{"compound": "B3 BeS", "lab value": "band gap 5.5 eV", "method": "RPBE", "calculated band gap [eV]": 3.3}
{"compound": "trigonal HfSnS2Se2", "space_group": "P3m1", "method": "r²SCAN", "calculated band gap [eV]": 0.9}
{"compound": "Mo2S2SeTe", "space_group": "P3m1", "method": "revPBE", "calculated band gap [eV]": 0.4}
{"compound": "orthorhombic SiS2", "method": "LDA", "calculated band gap [eV]": 2.4}